DFT (r2SCAN) gives Fe4CaP2 (110) [#136] an E_surf of 1.45 J/m^2.

DFT (r2SCAN) predicts that Al16Ga15Ge2As31 (10-11) [#160] has an E_surf of 1.05 J/m^2.

DFT (r2SCAN) gives SnGaLuBa2O3 (100) [#129] an E_surf of 0.69 J/m^2.

r2SCAN+rVV10 predicts that VTl3O4 (121) [#44] has an E_surf of 0.42 J/m^2.

DFT (r2SCAN) predicts that the (0001) surface of BiRhTeO6 [P-31c] (remark: may be polar) has an E_surf of 1.47 J/m^2.

DFT (r2SCAN) predicts that Al2Ba2S5 (110) [#15] has an E_surf of 0.54 J/m^2.

r2SCAN+rVV10 gives InHgAsSe (01-18) [#160] an E_surf of 0.51 J/m^2.

r2SCAN+rVV10 gives Bi4SrBa2Li4 (011) [#71] an E_surf of 0.65 J/m^2.

DFT (r2SCAN) predicts that Mo2Nb7O9 (001) [#123] has an E_surf of 1.62 J/m^2.

DFT (r2SCAN) predicts that NbTa11GaBi3O36 (001) [#1] has an E_surf of 0.92 J/m^2.

DFT (r2SCAN) predicts that the (010) surface of Zr4NbSi4 [Pnma] has an E_surf of 1.63 J/m^2.

DFT (r2SCAN) predicts that V26Pa (110) [#229] has an E_surf of 2.37 J/m^2.

DFT (r2SCAN) gives La4K4Cs8H3F21 (010) [#2] an E_surf of 0.29 J/m^2.

DFT (r2SCAN) predicts that Co5Ta (130) [#59] has an E_surf of 2.43 J/m^2.

DFT (r2SCAN) predicts that Ni5Si (151) [#65] has an E_surf of 2.30 J/m^2.

DFT (r2SCAN) predicts that K3Cs (0001) [#194] has an E_surf of 0.10 J/m^2.

DFT (r2SCAN) gives GaFe8 (310) [#139] an E_surf of 2.32 J/m^2.

DFT (r2SCAN) predicts that half-Heusler CoMnSb (311) has an E_surf of 1.51 J/m^2.

DFT (r2SCAN) predicts that Mn3O10Se3 (100) [#12] has an E_surf of 0.15 J/m^2.

r2SCAN+rVV10 predicts that the (110) surface of CaHg2Cd3F12 [Pmm2] has an E_surf of 0.57 J/m^2.

r2SCAN+rVV10 predicts that InCuTe2 (120) [#26] has an E_surf of 0.42 J/m^2.

r2SCAN+rVV10 gives Bi5Pb15Tl7O (10-17) [#160] an E_surf of 0.47 J/m^2.

DFT (r2SCAN) predicts that Tc4Ti2Sc (10-17) [#166] has an E_surf of 2.56 J/m^2.

r2SCAN+rVV10 gives GeF2 (112) [#19] an E_surf of 0.27 J/m^2.